DFT results

| Compound | Symmetry | System | Theory | Remark | Result | measured |
|---|---|---|---|---|---|---|
| K₃TeO₃F₃ | R3, #146 | -1.5% biaxial strain in the (0001) plane | HSE06 | - | volume 17.3 Å³/atom | - |
| thortveitite-type In2Ge2O7 | C2/m | +3% shear strain between [001] and [010] | PBEsol | - | electron effective mass m* 0.24 m₀ | - |
| In2ZrSnF10 | C2/m | - | HSE06 | - | calculated energy gap 3.45 eV | - |
| TaNb₂W₃Al₂ | C2, #5 | - | r2SCAN | - | unit-cell parameter a 7.152 Å; lattice constant b 7.173 Å; length of lattice vector c 5.092 Å; density 12.36 g cm⁻³; average nearest-neighbor distance 2.605 Å; conventional unit-cell parameter β 90.32 deg | - |
| WTa₂Al₈ | C2/m, #12 | -2% uniaxial strain along [001] | PBEsol | - | mean density of states in a window of roughly ±0.4 eV centred on EF 0.396 states/eV per atom; strain energy 3.324 meV atom⁻¹; uniaxial stress (tension positive) -3.499 GPa | - |
| In₅As₂P₂Sb | P1, #1 | P1 order with 56% unlike pairs | PBEsol | - | volume 28.0 Å³/atom | - |
| Ba₂SrIn₃Ge₃H₃ | R3, #146 | - | HSE06 | - | strong optical absorption onset E_onset at 10 μm⁻¹ 1.658 eV; spectral reflectance at 589 nm 40.62 %; real refractive index (589 nm) 4.313; extinction coefficient at 589 nm 0.909; real refractive index (193 nm) 0.859; extinction coefficient at 193 nm 1.943 | - |
| calcium pyrotantalate (Ca₂Ta₂O₇) | P2₁, #4 | - | r2SCAN | - | static εr 30.0 | Ca2Ta2O7 (monoclinic weberite polytype): static permittivity 22.6 (ceramic, microwave frequency, corrected for porosity) |
| Bi4As2Se3 | P-3m1 | -0.75% uniaxial strain along [1-100] | HSE06+D3 | - | unit-cell parameter a 4.135 Å; length of lattice vector c 16.80 Å; density 8.126 g cm⁻³; average nearest-neighbor distance 2.868 Å; minimum distance from Se to its nearest neighbors 2.826 Å; maximum first-shell bond length around selenium 3.073 Å | - |
| InB7P6As2 | P3m1 | +1.6% biaxial strain in the (0001) plane | rMS-RPBEl | - | mean density of states in a window of roughly ±0.4 eV centred on EF 0.113 states/eV per atom | - |
| HfPd2 | I4/mmm | - | PBEsol | - | bulk modulus B0 181 GPa | - |
| Ta₆Pd₇ | R3̄m, #166 | - | PET-OMat-S (machine-learned potential) | - | C44 45.12 GPa; Hill-averaged Poisson ratio 0.348; vL (polycrystal) 4.509 km s⁻¹; vt (polycrystal) 2.176 km s⁻¹; Debye temperature from elastic wave velocities 285.5 K | - |
| Co2Cu3In5 | P3m1 | at 16 GPa | PBEsol | doubtful: the run may have ended in a false, metastable or unconverged electronic or spin state | magnetization M 0.08 μB per atom | - |
| calcium thiosilicate (Ca₂SiS₄) | P2₁/m, #11 | - | HSE06 | - | electron effective mass m* 0.61 m₀ | - |
| Mg3Zn3S5Se | P1 | - | PBEsol | - | formation energy from the elements -1.08 eV/atom | - |
| HfCo₅ | Cmmm, #65 | - | PET-OMat-S (machine-learned potential) | without LO-TO splitting | highest phonon wavenumber at q = 0 (without LO–TO splitting) 258 cm^-1 | - |